First-principles data

crystal; system; functional; remark; result
bare wurtzite ZnO(10-10); ordered monolayer of the phosphonic acid C4H11O3P (R-PO(OH)2 → RPO3H* + H*, R = butyl, H* on a surface anion), 2.39 molecules per nm², 2 per cell; BEEF-vdW on rev-vdW-DF2 geometries; "this kind of calculation missed its lab check; such changes were mostly too negative; protons moved, so the layer isn't quite the equation's product"; ΔΦ (vacuum level shift, no band bending) -0.31 eV
clean (0001) facet of α-phase Al2O3; ordered monolayer of the thiol C2H6S (R-SH → RS* + H*, R = ethyl, H* on a surface anion), 2.56 molecules per nm², 1 per cell; r2SCAN+rVV10 on rev-vdW-DF2 geometries; "this kind of calculation missed its lab check; such changes were mostly too negative"; ΔΦ (vacuum level shift, no band bending) 1.39 eV
pristine m-WO3(001); ordered monolayer of the thiol C11H24OS (R-SH → RS* + H*, R = 11-hydroxyundecyl, H* on a surface anion), 1.84 molecules per nm², 1 per cell; rev-vdW-DF2; "this kind of calculation missed its lab check; such changes were mostly too negative; protons moved, so the layer isn't quite the equation's product"; ΔΦ (vacuum level shift, no band bending) -1.59 eV
silanol-terminated alpha-quartz SiO2(0001) (9.7 OH nm⁻², all geminal); ordered monolayer of the aminosilane C14H16F17NSi (O-H* + R-SiMe2(NMe2) → O-SiMe2R* + HNMe2, R = 1H,1H,2H,2H-perfluorodecyl), 3.25 molecules per nm², 2 per cell; r2SCAN+rVV10 on rev-vdW-DF2 geometries; "this kind of calculation missed its lab check; such changes were mostly too negative"; ΔΦ (vacuum level shift, no band bending) 0.49 eV
bare (111)-oriented copper surface; ordered monolayer of the thiol C11H25NS (R-SH → RS* + ½ H2, R = 11-aminoundecyl), 4.55 molecules per nm², 1 per cell; BEEF-vdW on rev-vdW-DF2 geometries; "this kind of calculation missed its lab check; without the metal adatoms that real thiolates bind; such changes were mostly too negative"; Φ_coated − Φ_uncoated -1.28 eV
bare (111) surface of Cu2O; ordered monolayer of the amine C8H19N (R-NH2 → RNH2*, R = octyl), 3.23 molecules per nm², 1 per cell; rev-vdW-DF2; "this kind of calculation missed its lab check; such changes were mostly too negative; a non-stoichiometric surface may be more stable; includes a rearrangement of the surface"; ΔΦ (vacuum level shift, no band bending) -2.46 eV
bare (100) surface of TiN; ordered monolayer of the phosphonic acid C10H6F17O3P (R-PO(OH)2 → RPO3* + H2, R = 1H,1H,2H,2H-perfluorodecyl), 3.74 molecules per nm², 2 per cell; rev-vdW-DF2; "this kind of calculation missed its lab check; such changes were mostly too negative"; Φ_coated − Φ_uncoated 2.72 eV
Si(111), with one H on each top Si atom; ordered monolayer of the alkyne C14H26 (Si-H* + R-C≡CH → Si-CH=CHR*, R = dodecyl), 5.21 molecules per nm², 2 per cell; rev-vdW-DF2; "this kind of calculation missed its lab check; such changes were mostly too negative"; ΔΦ (vacuum level shift, no band bending) -1.14 eV
bare (0001)-oriented cobalt surface; ordered monolayer of the phosphonic acid C4H11O3P (R-PO(OH)2 → RPO3H* + ½ H2, R = butyl), 3.17 molecules per nm², 1 per cell; optB88-vdW on rev-vdW-DF2 geometries; "this kind of calculation missed its lab check; such changes were mostly too negative; noisy by about 0.05 eV"; Φ_coated − Φ_uncoated -1.91 eV
bare Au(111); ordered monolayer of the thiol C11H24S (R-SH → RS* + ½ H2, R = undecyl), 3.92 molecules per nm², 2 per cell; BEEF-vdW on rev-vdW-DF2 geometries; "this kind of calculation missed its lab check; without the metal adatoms that real thiolates bind; such changes were mostly too negative; without the herringbone reconstruction"; Φ_coated − Φ_uncoated -1.21 eV
bare (110)-oriented tungsten surface; ordered monolayer of the amine C12H27N (R-NH2 → RNH2*, R = dodecyl), 4.04 molecules per nm², 2 per cell; rev-vdW-DF2; "this kind of calculation missed its lab check; such changes were mostly too negative"; Φ_coated − Φ_uncoated -2.72 eV
bare (110)-oriented tantalum surface; ordered monolayer of the thiol C6H6S (R-SH → RS* + ½ H2, R = phenyl), 3.72 molecules per nm², 2 per cell; optB88-vdW on rev-vdW-DF2 geometries; "this kind of calculation missed its lab check; such changes were mostly too negative; noisy by about 0.05 eV; a packing with broken molecules is lower, so the layer may not last"; Φ_coated − Φ_uncoated -1.82 eV
bare monoclinic ZrO2(-111); ordered monolayer of the sulfonic acid C8H18O3S (R-SO3H → RSO3* + H*, R = octyl, H* on a surface anion), 2.25 molecules per nm², 1 per cell; r2SCAN+rVV10 on rev-vdW-DF2 geometries; "this kind of calculation missed its lab check; such changes were mostly too negative"; ΔΦ (vacuum level shift, no band bending) -1.09 eV
bare Mo(110); ordered monolayer of the alkyne C12H5F17 (R-C≡CH → RCC* + ½ H2, R = 1H,1H,2H,2H-perfluorodecyl), 3.58 molecules per nm², 1 per cell; BEEF-vdW on rev-vdW-DF2 geometries; "this kind of calculation missed its lab check; such changes were mostly too negative"; Φ_coated − Φ_uncoated 0.81 eV
bare (0001)-oriented ruthenium surface; ordered monolayer of the thiol C12H10S (R-SH → RS* + ½ H2, R = biphenyl-4-yl), 3.97 molecules per nm², 2 per cell; optB88-vdW on rev-vdW-DF2 geometries; "this kind of calculation missed its lab check; such changes were mostly too negative; noisy by about 0.05 eV"; Φ_coated − Φ_uncoated -1.81 eV
bare Ag(111); ordered monolayer of the thiol C12H10S (R-SH → RS* + ½ H2, R = biphenyl-4-yl), 3.97 molecules per nm², 2 per cell; optB88-vdW on rev-vdW-DF2 geometries; "this kind of calculation missed its lab check; without the metal adatoms that real thiolates bind; such changes were mostly too negative; noisy by about 0.05 eV"; Φ_coated − Φ_uncoated -0.58 eV
bare rutile TiO2(110); ordered monolayer of the phosphonic acid C8H19O3P (R-PO(OH)2 → RPO3H* + H*, R = octyl, H* on a surface anion), 2.61 molecules per nm², 1 per cell; BEEF-vdW on rev-vdW-DF2 geometries; "this kind of calculation missed its lab check; sensitive to the slab's thickness; such changes were mostly too negative"; ΔΦ (vacuum level shift, no band bending) -1.12 eV
pristine m-HfO2(-111); ordered monolayer of the thiol C2H6S (R-SH → RS* + H*, R = ethyl, H* on a surface anion), 2.29 molecules per nm², 1 per cell; rev-vdW-DF2; "this kind of calculation missed its lab check; such changes were mostly too negative"; ΔΦ (vacuum level shift, no band bending) -0.80 eV
bare Rh(111); ordered monolayer of the thiol C4H10S (R-SH → RS* + ½ H2, R = butyl), 5.36 molecules per nm², 1 per cell; BEEF-vdW on rev-vdW-DF2 geometries; "this kind of calculation missed its lab check; such changes were mostly too negative"; Φ_coated − Φ_uncoated -1.77 eV